DFT results

Q: What does r2SCAN+rVV10 give for Nb2PdSe2S4 (space group C2/m)?
A: The plasma frequency is 2.14 eV, the Fermi velocity v<sub>F</sub> (rms) is 4.75 ×10⁵ m/s, the product of electrical resistivity ρ and carrier mean free path λ is 54.0 ×10⁻¹⁶ Ω m², the minimum plasma frequency is 0.45 eV, the highest plasma frequency ω<sub>p</sub> in any direction is 3.51 eV and the resistivity scaling figure of merit ρλ for the best axis is 20.8 ×10⁻¹⁶ Ω m².

Q: What does r²SCAN give for Ba<sub>4</sub>Pt<sub>3</sub>Ga (space group Pmm2, orthorhombic)?
A: The plasma frequency is 2.60 eV, the Fermi velocity v<sub>F</sub> (rms) is 4.20 ×10⁵ m/s, the product of electrical resistivity ρ and carrier mean free path λ is 33.5 ×10⁻¹⁶ Ω m², the minimum plasma frequency is 1.60 eV, the highest plasma frequency ω<sub>p</sub> in any direction is 3.28 eV and the resistivity scaling figure of merit ρλ for the best axis is 23.1 ×10⁻¹⁶ Ω m².

Task: estimate the r²SCAN result for Ba<sub>2</sub>Au<sub>2</sub>In<sub>3</sub> (space group C2/m, monoclinic).
Answer: plasma frequency 3.77 eV, Fermi velocity v<sub>F</sub> (rms) 5.19 ×10⁵ m/s, product of electrical resistivity ρ and carrier mean free path λ 19.8 ×10⁻¹⁶ Ω m², minimum plasma frequency 2.98 eV, highest plasma frequency ω<sub>p</sub> in any direction 4.24 eV and resistivity scaling figure of merit ρλ for the best axis 17.1 ×10⁻¹⁶ Ω m²

Task: estimate the r²SCAN result for LaPt<sub>3</sub>Si (space group I4mm, tetragonal).
Answer: plasma frequency 3.59 eV, Fermi velocity v<sub>F</sub> (rms) 4.05 ×10⁵ m/s, product of electrical resistivity ρ and carrier mean free path λ 16.5 ×10⁻¹⁶ Ω m², minimum plasma frequency 3.26 eV, highest plasma frequency ω<sub>p</sub> in any direction 4.16 eV and resistivity scaling figure of merit ρλ for the best axis 12.8 ×10⁻¹⁶ Ω m²

Task: estimate the r2SCAN+rVV10 result for TaMo<sub>4</sub>S<sub>10</sub> (space group P1, triclinic).
Answer: plasma frequency 1.82 eV, Fermi velocity v<sub>F</sub> (rms) 3.05 ×10⁵ m/s, product of electrical resistivity ρ and carrier mean free path λ 51.5 ×10⁻¹⁶ Ω m², minimum plasma frequency 1.44 eV, highest plasma frequency ω<sub>p</sub> in any direction 2.29 eV and resistivity scaling figure of merit ρλ for the best axis 33.0 ×10⁻¹⁶ Ω m²

Q: What does r²SCAN give for Ti<sub>2</sub>MnCo (space group P4/mmm, tetragonal)?
A: The plasma frequency is 3.28 eV, the Fermi velocity v<sub>F</sub> (rms) is 4.34 ×10⁵ m/s, the product of electrical resistivity ρ and carrier mean free path λ is 21.6 ×10⁻¹⁶ Ω m², the minimum plasma frequency is 3.03 eV, the highest plasma frequency ω<sub>p</sub> in any direction is 3.40 eV and the resistivity scaling figure of merit ρλ for the best axis is 20.0 ×10⁻¹⁶ Ω m².

Task: estimate the r²SCAN result for Ca<sub>2</sub>Ni<sub>2</sub>Zn (space group Immm, orthorhombic).
Answer: plasma frequency 4.60 eV, Fermi velocity v<sub>F</sub> (rms) 5.45 ×10⁵ m/s, product of electrical resistivity ρ and carrier mean free path λ 13.3 ×10⁻¹⁶ Ω m², minimum plasma frequency 3.97 eV, highest plasma frequency ω<sub>p</sub> in any direction 5.25 eV and resistivity scaling figure of merit ρλ for the best axis 10.3 ×10⁻¹⁶ Ω m²

Task: estimate the r2SCAN+U result for SrCoO<sub>3</sub> (space group Cmc2<sub>1</sub>, orthorhombic).
Answer: plasma frequency 1.58 eV, Fermi velocity v<sub>F</sub> (rms) 3.43 ×10⁵ m/s, product of electrical resistivity ρ and carrier mean free path λ 78.2 ×10⁻¹⁶ Ω m², minimum plasma frequency 1.08 eV, highest plasma frequency ω<sub>p</sub> in any direction 1.88 eV and resistivity scaling figure of merit ρλ for the best axis 59.1 ×10⁻¹⁶ Ω m²

Task: estimate the r²SCAN result for Ti<sub>2</sub>Cr<sub>3</sub>Fe (space group R-3m, rhombohedral).
Answer: plasma frequency 3.81 eV, Fermi velocity v<sub>F</sub> (rms) 3.61 ×10⁵ m/s, product of electrical resistivity ρ and carrier mean free path λ 12.9 ×10⁻¹⁶ Ω m², minimum plasma frequency 3.40 eV, highest plasma frequency ω<sub>p</sub> in any direction 4.01 eV and resistivity scaling figure of merit ρλ for the best axis 11.8 ×10⁻¹⁶ Ω m²

Task: estimate the r²SCAN result for Ba<sub>2</sub>Cu<sub>2</sub>In (space group Cmmm, orthorhombic).
Answer: plasma frequency 4.02 eV, Fermi velocity v<sub>F</sub> (rms) 5.44 ×10⁵ m/s, product of electrical resistivity ρ and carrier mean free path λ 17.5 ×10⁻¹⁶ Ω m², minimum plasma frequency 3.26 eV, highest plasma frequency ω<sub>p</sub> in any direction 4.66 eV and resistivity scaling figure of merit ρλ for the best axis 13.5 ×10⁻¹⁶ Ω m²

Q: What does r²SCAN give for Sc3V3Ru10B4 (space group Amm2)?
A: The plasma frequency is 3.09 eV, the Fermi velocity v<sub>F</sub> (rms) is 2.71 ×10⁵ m/s, the product of electrical resistivity ρ and carrier mean free path λ is 15.0 ×10⁻¹⁶ Ω m², the minimum plasma frequency is 2.13 eV, the highest plasma frequency ω<sub>p</sub> in any direction is 4.38 eV and the resistivity scaling figure of merit ρλ for the best axis is 7.57 ×10⁻¹⁶ Ω m².

Q: What does r²SCAN give for Ni<sub>5</sub>Al<sub>3</sub>Ge<sub>2</sub> (space group Cmcm, orthorhombic)?
A: The plasma frequency is 4.47 eV, the Fermi velocity v<sub>F</sub> (rms) is 5.33 ×10⁵ m/s, the product of electrical resistivity ρ and carrier mean free path λ is 14.1 ×10⁻¹⁶ Ω m², the minimum plasma frequency is 2.90 eV, the highest plasma frequency ω<sub>p</sub> in any direction is 6.10 eV and the resistivity scaling figure of merit ρλ for the best axis is 8.52 ×10⁻¹⁶ Ω m².

Q: What does r²SCAN give for Y<sub>2</sub>PdGa<sub>6</sub> (space group P-3m1, trigonal)?
A: The plasma frequency is 4.22 eV, the Fermi velocity v<sub>F</sub> (rms) is 5.83 ×10⁵ m/s, the product of electrical resistivity ρ and carrier mean free path λ is 17.4 ×10⁻¹⁶ Ω m², the minimum plasma frequency is 3.83 eV, the highest plasma frequency ω<sub>p</sub> in any direction is 4.40 eV and the resistivity scaling figure of merit ρλ for the best axis is 16.9 ×10⁻¹⁶ Ω m².

Task: estimate the r²SCAN result for Ca<sub>2</sub>IrPt<sub>3</sub>Sn<sub>4</sub> (space group P-4m2, tetragonal).
Answer: plasma frequency 4.34 eV, Fermi velocity v<sub>F</sub> (rms) 6.71 ×10⁵ m/s, product of electrical resistivity ρ and carrier mean free path λ 18.1 ×10⁻¹⁶ Ω m², minimum plasma frequency 3.14 eV, highest plasma frequency ω<sub>p</sub> in any direction 4.83 eV and resistivity scaling figure of merit ρλ for the best axis 14.3 ×10⁻¹⁶ Ω m²

Q: What does r²SCAN give for Mn3As (space group Cmcm)?
A: The plasma frequency is 2.23 eV, the Fermi velocity v<sub>F</sub> (rms) is 2.29 ×10⁵ m/s, the product of electrical resistivity ρ and carrier mean free path λ is 24.1 ×10⁻¹⁶ Ω m², the minimum plasma frequency is 0.56 eV, the highest plasma frequency ω<sub>p</sub> in any direction is 2.74 eV and the resistivity scaling figure of merit ρλ for the best axis is 16.3 ×10⁻¹⁶ Ω m².

Task: estimate the r²SCAN result for SrCa<sub>4</sub>InAl<sub>5</sub> (space group P-6m2, hexagonal).
Answer: plasma frequency 2.69 eV, Fermi velocity v<sub>F</sub> (rms) 3.80 ×10⁵ m/s, product of electrical resistivity ρ and carrier mean free path λ 28.0 ×10⁻¹⁶ Ω m², minimum plasma frequency 2.63 eV, highest plasma frequency ω<sub>p</sub> in any direction 2.81 eV and resistivity scaling figure of merit ρλ for the best axis 27.7 ×10⁻¹⁶ Ω m²

Q: What does r²SCAN give for Mn<sub>3</sub>CP (space group Cmcm, orthorhombic)?
A: The plasma frequency is 1.86 eV, the Fermi velocity v<sub>F</sub> (rms) is 1.89 ×10⁵ m/s, the product of electrical resistivity ρ and carrier mean free path λ is 30.2 ×10⁻¹⁶ Ω m², the minimum plasma frequency is 1.67 eV, the highest plasma frequency ω<sub>p</sub> in any direction is 1.99 eV and the resistivity scaling figure of merit ρλ for the best axis is 26.4 ×10⁻¹⁶ Ω m².

Q: What does r²SCAN give for LaCu<sub>8</sub>Zn<sub>4</sub> (space group I4/mmm, tetragonal)?
A: The plasma frequency is 4.98 eV, the Fermi velocity v<sub>F</sub> (rms) is 5.61 ×10⁵ m/s, the product of electrical resistivity ρ and carrier mean free path λ is 12.2 ×10⁻¹⁶ Ω m², the minimum plasma frequency is 4.52 eV, the highest plasma frequency ω<sub>p</sub> in any direction is 5.20 eV and the resistivity scaling figure of merit ρλ for the best axis is 11.4 ×10⁻¹⁶ Ω m².

Task: estimate the r²SCAN result for Mg<sub>2</sub>ZrPt<sub>3</sub> (space group P4/mmm, tetragonal).
Answer: plasma frequency 4.82 eV, Fermi velocity v<sub>F</sub> (rms) 6.49 ×10⁵ m/s, product of electrical resistivity ρ and carrier mean free path λ 14.9 ×10⁻¹⁶ Ω m², minimum plasma frequency 4.75 eV, highest plasma frequency ω<sub>p</sub> in any direction 4.96 eV and resistivity scaling figure of merit ρλ for the best axis 13.8 ×10⁻¹⁶ Ω m²

Task: estimate the r²SCAN result for PdPt<sub>2</sub>Zn<sub>3</sub> (space group P4/mmm, tetragonal).
Answer: plasma frequency 7.28 eV, Fermi velocity v<sub>F</sub> (rms) 11.9 ×10⁵ m/s, product of electrical resistivity ρ and carrier mean free path λ 11.5 ×10⁻¹⁶ Ω m², minimum plasma frequency 6.55 eV, highest plasma frequency ω<sub>p</sub> in any direction 8.55 eV and resistivity scaling figure of merit ρλ for the best axis 8.50 ×10⁻¹⁶ Ω m²

Task: estimate the r²SCAN result for TiPdGe (space group P-62m).
Answer: plasma frequency 1.47 eV, Fermi velocity v<sub>F</sub> (rms) 2.10 ×10⁵ m/s, product of electrical resistivity ρ and carrier mean free path λ 56.7 ×10⁻¹⁶ Ω m², minimum plasma frequency 1.24 eV, highest plasma frequency ω<sub>p</sub> in any direction 1.85 eV and resistivity scaling figure of merit ρλ for the best axis 43.1 ×10⁻¹⁶ Ω m²

Q: What does r2SCAN+rVV10 give for Rb<sub>4</sub>LiCe<sub>3</sub>Se<sub>8</sub> (space group R-3m, rhombohedral)?
A: The plasma frequency is 0.10 eV, the Fermi velocity v<sub>F</sub> (rms) is 0.09 ×10⁵ m/s, the product of electrical resistivity ρ and carrier mean free path λ is 540 ×10⁻¹⁶ Ω m², the minimum plasma frequency is 0.02 eV, the highest plasma frequency ω<sub>p</sub> in any direction is 0.12 eV and the resistivity scaling figure of merit ρλ for the best axis is 367 ×10⁻¹⁶ Ω m².

Q: What does r2SCAN+rVV10 give for YSc<sub>6</sub>Te<sub>8</sub> (space group Fm-3m, cubic)?
A: The plasma frequency is 3.66 eV, the Fermi velocity v<sub>F</sub> (rms) is 4.93 ×10⁵ m/s and the product of electrical resistivity ρ and carrier mean free path λ is 19.2 ×10⁻¹⁶ Ω m².

Task: estimate the r²SCAN result for Y4Au3Ga (space group Pmm2).
Answer: plasma frequency 2.94 eV, Fermi velocity v<sub>F</sub> (rms) 3.38 ×10⁵ m/s, product of electrical resistivity ρ and carrier mean free path λ 21.3 ×10⁻¹⁶ Ω m², minimum plasma frequency 1.63 eV, highest plasma frequency ω<sub>p</sub> in any direction 4.14 eV and resistivity scaling figure of merit ρλ for the best axis 11.1 ×10⁻¹⁶ Ω m²

Q: What does r²SCAN give for Zr<sub>2</sub>Nb<sub>2</sub>Pt (space group I4/mmm, tetragonal)?
A: The plasma frequency is 4.84 eV, the Fermi velocity v<sub>F</sub> (rms) is 4.40 ×10⁵ m/s, the product of electrical resistivity ρ and carrier mean free path λ is 9.70 ×10⁻¹⁶ Ω m², the minimum plasma frequency is 4.03 eV, the highest plasma frequency ω<sub>p</sub> in any direction is 5.19 eV and the resistivity scaling figure of merit ρλ for the best axis is 8.57 ×10⁻¹⁶ Ω m².

Task: estimate the r2SCAN+rVV10 result for SrPtSb (space group P-6m2, hexagonal).
Answer: plasma frequency 4.59 eV, Fermi velocity v<sub>F</sub> (rms) 6.10 ×10⁵ m/s, product of electrical resistivity ρ and carrier mean free path λ 17.9 ×10⁻¹⁶ Ω m², minimum plasma frequency 0.90 eV, highest plasma frequency ω<sub>p</sub> in any direction 5.58 eV and resistivity scaling figure of merit ρλ for the best axis 12.3 ×10⁻¹⁶ Ω m²

Q: What does r²SCAN give for Sc<sub>2</sub>Zn<sub>2</sub>Al (space group P4/mbm, tetragonal)?
A: The plasma frequency is 4.11 eV, the Fermi velocity v<sub>F</sub> (rms) is 4.33 ×10⁵ m/s, the product of electrical resistivity ρ and carrier mean free path λ is 13.1 ×10⁻¹⁶ Ω m², the minimum plasma frequency is 3.55 eV, the highest plasma frequency ω<sub>p</sub> in any direction is 5.05 eV and the resistivity scaling figure of merit ρλ for the best axis is 8.31 ×10⁻¹⁶ Ω m².

Q: What does r²SCAN give for MgCoRuSn (space group F-43m)?
A: The plasma frequency is 4.30 eV, the Fermi velocity v<sub>F</sub> (rms) is 6.11 ×10⁵ m/s and the product of electrical resistivity ρ and carrier mean free path λ is 16.4 ×10⁻¹⁶ Ω m².

Q: What does r2SCAN+rVV10 give for Ag<sub>5</sub>BiTe<sub>6</sub> (space group C2/m, monoclinic)?
A: The plasma frequency is 4.42 eV, the Fermi velocity v<sub>F</sub> (rms) is 6.15 ×10⁵ m/s, the product of electrical resistivity ρ and carrier mean free path λ is 16.3 ×10⁻¹⁶ Ω m², the minimum plasma frequency is 4.24 eV, the highest plasma frequency ω<sub>p</sub> in any direction is 4.61 eV and the resistivity scaling figure of merit ρλ for the best axis is 15.3 ×10⁻¹⁶ Ω m².

Q: What does r²SCAN give for Y<sub>5</sub>RuIn<sub>4</sub> (space group P4/mmm, tetragonal)?
A: The plasma frequency is 3.39 eV, the Fermi velocity v<sub>F</sub> (rms) is 4.95 ×10⁵ m/s, the product of electrical resistivity ρ and carrier mean free path λ is 24.9 ×10⁻¹⁶ Ω m², the minimum plasma frequency is 2.89 eV, the highest plasma frequency ω<sub>p</sub> in any direction is 3.61 eV and the resistivity scaling figure of merit ρλ for the best axis is 23.2 ×10⁻¹⁶ Ω m².

Q: What does r²SCAN give for Mg<sub>2</sub>Ag<sub>5</sub>Al<sub>3</sub> (space group C2/m, monoclinic)?
A: The plasma frequency is 6.03 eV, the Fermi velocity v<sub>F</sub> (rms) is 9.94 ×10⁵ m/s, the product of electrical resistivity ρ and carrier mean free path λ is 14.2 ×10⁻¹⁶ Ω m², the minimum plasma frequency is 5.26 eV, the highest plasma frequency ω<sub>p</sub> in any direction is 6.75 eV and the resistivity scaling figure of merit ρλ for the best axis is 11.7 ×10⁻¹⁶ Ω m².

Q: What does r²SCAN give for Mg<sub>8</sub>Zn<sub>2</sub>Sn (space group C2/m, monoclinic)?
A: The plasma frequency is 5.51 eV, the Fermi velocity v<sub>F</sub> (rms) is 8.51 ×10⁵ m/s, the product of electrical resistivity ρ and carrier mean free path λ is 14.5 ×10⁻¹⁶ Ω m², the minimum plasma frequency is 5.37 eV, the highest plasma frequency ω<sub>p</sub> in any direction is 5.65 eV and the resistivity scaling figure of merit ρλ for the best axis is 14.0 ×10⁻¹⁶ Ω m².